Computed values

Calculations on Hf4NbC3N2 [Imm2] with PET-MAD-S 1.6 (machine-learned potential) yield a ΔH_f of -1.4 eV/atom.
Calculations on Li3NaH8O4Cl4 [C2/m, no. 12] with DFT-PBE yield a ΔH_f of -1.4 eV/atom.